AgMgP(110) surface (F-43m, #216), thickness t = 4.3 Å | HSE | electron affinity 3.34 eV
LiBaBi (P63/mmc), S substituting for Bi, 1 in 8 | WC | substitution energy E<sub>sub</sub> -0.86 eV
Al<sub>3</sub>GaAs<sub>4</sub> (R3m, #160), neutral missing Al atom (site 3 of 3), in-plane biaxial strain of -2%, (0001) orientation (pseudocubic {111}), 32-atom simulation cell, elemental phases as reference | GGA-PBEsol | formation energy 3.57 eV
Hg2AsCl2 (C2/m), neutral Hg-on-Cl antisite (site 2 of 3), 40-atom cell | r²SCAN | average outward displacement of the defect's nearest neighbors 0.073 Å | greatest distance moved by any host atom 0.334 Å
Ti6Al2C (Fm-3m) | GGA-PBEsol (remark: without LO-TO splitting) | top zone-centre optical mode 623 1/cm
Bi<sub>2</sub>ZnO<sub>4</sub>(010) surface (C2/m, #12), thickness t = 5.1 Å | HSE | electron affinity 2.80 eV
ScBaP(101) surface (P4/nmm, #129), thickness t = 7.8 Å | r2SCAN+SOC | N(E) within ~0.2 eV of E<sub>F</sub> 1.236 states/eV per atom
Z phase (CrNbN), Ta atom occupying a Nb lattice site, site fraction 1/8 | r2SCAN-L | N(E) within ~0.4 eV of E<sub>F</sub> 0.395 states/eV per atom
FeRaLiF<sub>6</sub> (P312, #149) | HSE | magnetization M 0.56 μ_B/atom
Si2Se (Cmcm), sheet, 3 layers | mTASK | electron affinity 4.07 eV
cinnabar-type mercuric telluride | r2SCAN0 | calculated max. energy gap near E<sub>F</sub> 1.989 eV | calculated E<sub>gap</sub> (HOMO-LUMO) 1.989 eV; vs measured: HgTe (zincblende, F-43m): band gap 0.0 eV (298 K, zero-gap, direct)
SnIn<sub>2</sub>SrO<sub>6</sub>, film, in (11-20) orientation,, ~11 Å thick, indexed on the ordered crystal's axes, outermost O replaced by Se | HSE | calculated E<sub>gap</sub> 2.60 eV
AlMg<sub>3</sub>B<sub>8</sub> (P6/mmm, #191) | r²SCAN | a 3.051 Å | lattice parameter c 13.68 Å
SnSi4Ge4C (Cm) | HSE | average volume per atom 19.9 A^3/atom
Mo6Ag (Fmmm), (010) surface, 11.0 Å film | r²SCAN | surface energy per unit area 2.57 J/m2
HfCrAs (P-62m) | MACE-MPA-0 (machine-learned potential) (remark: doubtful: it relaxed to a cell whose proportions differ from the given one's by over 8%) | C44 89.45 GPa | highest Γ-point phonon frequency of the simulation cell 270.4 1/cm | Hill-averaged Poisson ratio 0.303 | v<sub>L</sub> (polycrystal) 4.885 km s⁻¹ | polycrystalline transverse sound velocity 2.594 km s⁻¹ | θ<sub>D</sub> from the mean sound velocity 344.3 K